Simulation summary

DD-PBE0 on HSE06 geometries predicts that the Ga-Mg pair (GaAl–MgAl) in α-alumina [R-3c] (charge +2, spin 3/2, about C1 symmetry, nucleus: O with 3 Al at 1.90 to 1.99 Å, 2.69 Å from the atom with the most spin, the higher in isotropic coupling's size of 2 such) has an isotropic hyperfine interaction with the oxygen-17 nucleus of -20.6 MHz, a ¹⁷O anisotropic hfi parameter (A∥ − a)/2 of -42.3 MHz, a ¹⁷O quadrupolar coupling constant CQ of -13.4 MHz and a ∫(ρ↑ − ρ↓) dV over the atom's Voronoi cell of 0.840 electrons.